triclinic FeSc₂SnO₆ (P1, triclinic), at 600 K by r²SCAN+U => 50% thermal conductivity accumulation frequency at 100 nm grain size 86 cm^-1, 90% thermal conductivity accumulation frequency at 100 nm grain size 230 cm^-1
monoclinic HgCd₅O₆ (C2/m, monoclinic), at 300 K by r²SCAN => 50% thermal conductivity accumulation frequency at 100 nm grain size 62 cm^-1, 90% thermal conductivity accumulation frequency at 100 nm grain size 253 cm^-1
NaY(SO4)2 (P21/m), at 300 K by r²SCAN => 50% thermal conductivity accumulation frequency at 100 nm grain size 66 cm^-1, 90% thermal conductivity accumulation frequency at 100 nm grain size 231 cm^-1
tetragonal CuCd₂InS₄ (I4̄2m, tetragonal), at 300 K by r²SCAN => 50% thermal conductivity accumulation frequency at 100 nm grain size 43 cm^-1, 90% thermal conductivity accumulation frequency at 100 nm grain size 91 cm^-1
orthorhombic BaCaZnP₂ (Cmc2₁, orthorhombic), at 300 K by r²SCAN+rVV10 => 50% thermal conductivity accumulation frequency at 100 nm grain size 56 cm^-1, 90% thermal conductivity accumulation frequency at 100 nm grain size 144 cm^-1
BiCu3Se4 (Pmn21), at 300 K by r²SCAN => 50% thermal conductivity accumulation frequency at 100 nm grain size 41 cm^-1, 90% thermal conductivity accumulation frequency at 100 nm grain size 103 cm^-1
monoclinic Ag₂NiPdO₄ (P2/m, monoclinic), at 300 K by r²SCAN+U => 50% thermal conductivity accumulation frequency at 100 nm grain size 128 cm^-1, 90% thermal conductivity accumulation frequency at 100 nm grain size 242 cm^-1
orthorhombic Ba₅Ru₂O₁₀ (C222₁, orthorhombic), at 300 K by r²SCAN => 50% thermal conductivity accumulation frequency at 100 nm grain size 44 cm^-1, 90% thermal conductivity accumulation frequency at 100 nm grain size 437 cm^-1
petedunnite (CaZnSi₂O₆) (C2/c, monoclinic), at 600 K by r²SCAN => 50% thermal conductivity accumulation frequency at 100 nm grain size 115 cm^-1, 90% thermal conductivity accumulation frequency at 100 nm grain size 529 cm^-1
cubic In₇GeIrO₈ (F4̄3m, cubic), at 600 K by r²SCAN => 50% thermal conductivity accumulation frequency at 100 nm grain size 48 cm^-1, 90% thermal conductivity accumulation frequency at 100 nm grain size 129 cm^-1
rhombohedral Cu₃VTe₃S (R3m, rhombohedral), at 300 K by r²SCAN => 50% thermal conductivity accumulation frequency at 100 nm grain size 44 cm^-1, 90% thermal conductivity accumulation frequency at 100 nm grain size 76 cm^-1
monoclinic BaMnSiSe₄ (P2₁/m, monoclinic), at 300 K by r²SCAN+rVV10 => 50% thermal conductivity accumulation frequency at 100 nm grain size 37 cm^-1, 90% thermal conductivity accumulation frequency at 100 nm grain size 100 cm^-1
orthorhombic NaCdSb (Pnma, orthorhombic), at 300 K by r²SCAN+rVV10 => 50% thermal conductivity accumulation frequency at 100 nm grain size 35 cm^-1, 90% thermal conductivity accumulation frequency at 100 nm grain size 82 cm^-1
monoclinic BaVO₂(AsO₄) (P2₁/c, monoclinic), at 300 K by r²SCAN => 50% thermal conductivity accumulation frequency at 100 nm grain size 47 cm^-1, 90% thermal conductivity accumulation frequency at 100 nm grain size 210 cm^-1
γ-MnS (P63mc), at 300 K by r²SCAN => 50% thermal conductivity accumulation frequency at 100 nm grain size 65 cm^-1, 90% thermal conductivity accumulation frequency at 100 nm grain size 123 cm^-1
cubic Ba₂AuP (Fm3̄m, cubic), at 300 K by r²SCAN+rVV10 => 50% thermal conductivity accumulation frequency at 100 nm grain size 64 cm^-1, 90% thermal conductivity accumulation frequency at 100 nm grain size 113 cm^-1